First-principles data

According to DFT-r2SCAN, oxygen replacing phosphorus (next to 4 Cu and 3 Zr) in Zr2Cu2P3 [P-1, no. 2] (1 in 12) has a substitution energy of -1.35 eV.

According to PET-OMat-S (machine-learned potential), Au substituting for Mg (4-fold site) in Mg9Si5 [P63/m] (1 in 18) has a substitution energy of -0.31 eV.

At the DFT-r2SCAN level, tellurium replacing phosphorus (4-fold site) in LaRh2P2 [Fmmm, no. 69] (1 in 12) shows a substitution energy of 2.08 eV.

At the MS0 level, Sb substituting for Zr (6-fold site) in Zr3AlC2 MAX phase [P63/mmc] (1 in 18) (remark: doubtful: it includes the strain energy of another functional's geometry) shows a substitution energy of 6.96 eV.